First-principles data

rev-vdW-DF2 run on Sc2Hf5ZrN8 [I4/mmm] (remark: doubtful: it includes the strain energy of another functional's geometry) finished: energy of mixing from ScZr3N4 and ScHf3N4 in the Pm-3m structure = -1.900 meV/atom